Calculated properties

Within r²SCAN+U, CoCs₃O₄ (space group C2/m, No. 12) is found to have a crystal density of 4.51 g/cc.